Computed values

CsRbSrSe2O8 (R3m) / r2SCAN / energy of formation -1.7 eV/atom
Ba2YK5S6 (C2/m) / PBEsol / energy of formation -1.4 eV/atom
Ca2Pt3Ag (R-3m) / HSE06 / energy of formation -0.8 eV/atom
ordered ReS1.5Se0.5 (Pm) / r2SCAN+D3(BJ) / energy of formation -0.5 eV/atom
ordered InP0.8As0.2 (Imm2) / PET-OMAD-S (machine-learned potential) / energy of formation -0.2 eV/atom
MoSi2-type AlAu2 (I4/mmm) / RPA@PBEsol (remark: doubtful: it includes the strain energy of another functional's geometry) / energy of formation -0.3 eV/atom; vs measured: AlAu2 (phase not stated): formation enthalpy -25 kcal/mol, or -0.361 eV/atom (298 K)
Ti2AlRh (P4/mmm) / RPA@r2SCAN / energy of formation -0.5 eV/atom
MgScCu2 (P4/mmm) / r2SCAN / energy of formation -0.2 eV/atom